DFT results

cubic Sc1 W2 (Fd-3m)
functional: r2SCAN
orbital-resolved DOS at E_F for Sc 3d (eV⁻¹ per Sc atom): 1.15
orbital-resolved DOS at E_F for W 5d (eV⁻¹ per W atom): 0.74

monoclinic Fe2 Pd8 Sn1 (C2/m)
functional: r2SCAN
orbital-resolved DOS at E_F for Fe 3d (eV⁻¹ per Fe atom): 0.85
orbital-resolved DOS at E_F for Pd 4d (eV⁻¹ per Pd atom): 0.29
orbital-resolved DOS at E_F for Sn 5s (eV⁻¹ per Sn atom): 0.087
orbital-resolved DOS at E_F for Sn 5p (eV⁻¹ per Sn atom): 0.35